First-principles data

ωB97X-D3(BJ) predicts that the bimolecular gas-phase exchange PtH$_2$F$_4$ + BH$_3$ → PtH$_3$F$_3$ + BH$_2$F (remark: a species has a lower, rearranged form) has a Pt-H distance (new bond, first product) of 1.55 Å, a Mayer bond order of the new Pt-H bond in the first product of 0.85 and a Hirshfeld atomic charge of platinum in product 1 of 0.66 e.